Calculated properties

Q: What does HISS give for a Si dangling bond (backed by three O) near the interface of SiO2 on Si(001) under 1.5% biaxial tension (3.6 Å into the amorphous SiO2 from interface 2) (remark: one site in one model; shallow levels aren't counted)?
A: The stable charge state at the Si VBM is 1 e and the q(EF = EC), Si is 0.00 e.